Calculated properties

[PET-OMat-S (machine-learned potential)] Ta4W5 (I4/mmm): E_f = -0.07 eV per atom
[PET-MAD-S 1.6 (machine-learned potential)] Bi2PbPo4 (R-3m), 2D sheet, number of layers: 1 (remark: doubtful: it includes the strain energy of another functional's geometry): E_f = -0.12 eV per atom